| Crystal | Symmetry | Case | Theory | Abbe number |
|---|---|---|---|---|
| orthorhombic BiTl$_{2}$F$_{5}$ | #38 | gap: HSE06, wavelength: 589, thickness: 500 | an independent-particle absorption spectrum (r2SCAN+rVV10, shifted to HSE06's gap) | 21.4 |
| rhombohedral HfInLiBr$_{6}$ | #146 | gap: HSE06, wavelength: 589, thickness: 500 | an independent-particle absorption spectrum (r2SCAN, shifted to HSE06's gap) | 13.0 |
| monoclinic NbRbO$_{2}$Cl$_{2}$ | #11 | gap: HSE06, wavelength: 589, thickness: 500 | an independent-particle absorption spectrum (r2SCAN+rVV10, shifted to HSE06's gap) | 19.9 |
| tetragonal perovskite potassium cadmium trifluoride | - | gap: HSE06, wavelength: 589, thickness: 500 | an independent-particle absorption spectrum (r2SCAN, shifted to HSE06's gap) | 72.2 |
| wolframite-type scandium orthotantalate | - | - | r2SCAN with independent particles and HSE06's gap | 36.5 |
| antifluorite lithium sulphide | - | gap: HSE06, wavelength: 589, thickness: 500 | an independent-particle absorption spectrum (r2SCAN, shifted to HSE06's gap) | 26.4 |
| rhombohedral AuLuO$_{2}$ | #166 | gap: HSE06, wavelength: 589, thickness: 500 | an independent-particle absorption spectrum (r2SCAN+rVV10, shifted to HSE06's gap) | 13.1 |
| thorium brannerite (ThTi$_{2}$O$_{6}$) | - | - | r2SCAN with independent particles and HSE06's gap | 27.2 |